DFT results

Within r²SCAN, a free-standing (001) slab, 1.02 nm thick, of AlTi [P4/mmm] (indices of the four-atom cell, 5 atomic layers, both faces Al-terminated, 300 K, current along [1-10]) (remark: not checked against measurements) is found to have a ballistic conductance per unit width of 8.36 G₀/nm, an area-normalized ballistic conductance of 0.637 ×10¹⁵ S/m², a ratio of ballistic conductance per cross-sectional area to that of the bulk of 0.758 and an electrical conductivity normalized to the bulk value for the same constant relaxation time of 0.656.
Within r²SCAN, a free-standing (100) slab, 0.66 nm thick, of CoSi [P213] (thickness: 12 atomic layers, both terminations: Co/Si, cut 0.87 Å above the next Co/Si layer, top-face adsorbate: O (ordered, 5.2 atoms/nm²), T: 300 K, current: in-plane <100> axis of lower conductance) (remark: not checked against measurements; magnetic here, unlike the bulk, perhaps spuriously) is found to have a ballistic conductance per width G/W at -0.2 eV relative to the Fermi level of 3.21 G₀/nm, a ballistic conductance per width G/W at -0.1 eV relative to the Fermi level of 2.22 G₀/nm, a ballistic conductance per width G/W at +0.1 eV relative to the Fermi level of 2.02 G₀/nm and a ballistic conductance per width G/W at +0.2 eV relative to the Fermi level of 1.71 G₀/nm.
Within PBEsol, a free-standing (11-20) slab, 0.49 nm thick, of Co [P63/mmc] (at 300 K, for charge transport in the [0001] direction in a slab of 4 atomic planes) (remark: not checked against measurements) is found to have a ballistic conductance per width G/W at -0.2 eV relative to the Fermi level of 7.98 G₀/nm, a ballistic conductance per width G/W at -0.1 eV relative to the Fermi level of 7.13 G₀/nm, a ballistic conductance per width G/W at +0.1 eV relative to the Fermi level of 7.62 G₀/nm and a ballistic conductance per width G/W at +0.2 eV relative to the Fermi level of 7.37 G₀/nm.
Within r²SCAN, a free-standing (110) slab, 2.32 nm thick, of AlRh [Pm-3m] (at 300 K, for charge transport in the [001] direction in a slab of 11 atomic planes) (remark: not checked against measurements) is found to have a ballistic conductance per unit width of 15.3 G₀/nm, an area-normalized ballistic conductance of 0.511 ×10¹⁵ S/m², a ratio of ballistic conductance per cross-sectional area to that of the bulk of 1.09 and an electrical conductivity normalized to the bulk value for the same constant relaxation time of 0.920.
A free-standing (101) slab, 0.75 nm thick, of Mo2N [I41/amd] (12 atomic layers, Mo termination top and bottom, bulk-truncated d12 = 0.94 Å to the mixed Mo/N layer, 300 K, I ∥ [1-1-1]) was studied in PBEsol + non-self-consistent spin-orbit coupling on rescaled r2SCAN geometries (remark: not checked against measurements), where its ballistic conductance per unit width equals 5.31 G₀/nm, its area-normalized ballistic conductance equals 0.552 ×10¹⁵ S/m², its ratio of ballistic conductance per cross-sectional area to that of the bulk equals 0.608 and its electrical conductivity normalized to the bulk value for the same constant relaxation time equals 0.360.
A free-standing (001) slab, 1.07 nm thick, of TiSi2 [Fddd] (cell axes a, b, c in order of increasing length, atomic layers: 5, temperature: 300 K, transport direction: [100]) was studied in PBEsol on rescaled r2SCAN geometries (remark: not checked against measurements; functionals differ widely on its moments), where its ballistic conductance per unit width equals 6.55 G₀/nm, its area-normalized ballistic conductance equals 0.478 ×10¹⁵ S/m², its ratio of ballistic conductance per cross-sectional area to that of the bulk equals 0.711 and its electrical conductivity normalized to the bulk value for the same constant relaxation time equals 0.451.
Within r²SCAN, a free-standing (111) slab, 0.69 nm thick, of Al [Fm-3m] (at 300 K, for charge transport in the [10-1] direction in a slab of 3 atomic planes) (remark: not checked against measurements) is found to have a ballistic conductance per unit width of 10.7 G₀/nm, an area-normalized ballistic conductance of 1.20 ×10¹⁵ S/m², a ratio of ballistic conductance per cross-sectional area to that of the bulk of 0.871 and an electrical conductivity normalized to the bulk value for the same constant relaxation time of 0.721.
Within r²SCAN, a free-standing (010) slab, 1.34 nm thick, of NiSi [Pnma] (at 300 K, for charge transport in the [100] direction in a slab of 8 atomic planes) (remark: not checked against measurements) is found to have a ballistic conductance per width G/W at -0.2 eV relative to the Fermi level of 8.25 G₀/nm, a ballistic conductance per width G/W at -0.1 eV relative to the Fermi level of 9.20 G₀/nm, a ballistic conductance per width G/W at +0.1 eV relative to the Fermi level of 10.9 G₀/nm and a ballistic conductance per width G/W at +0.2 eV relative to the Fermi level of 10.7 G₀/nm.